Computed values

At the r2SCAN meta-GGA level, Sc3OsC3 [Cmcm, no. 63] shows a 3d-projected electron count per Sc site in the occupied bands of 1.8, an occupied Sc 3d band centre relative to EF of -2.67 eV, a 5d-projected electron count per Os site in the occupied bands of 6.5, an occupied Os 5d band centre relative to EF of -4.21 eV, a 2p-projected electron count per C site in the occupied bands of 3.4 and an occupied C 2p band centre relative to EF of -3.39 eV.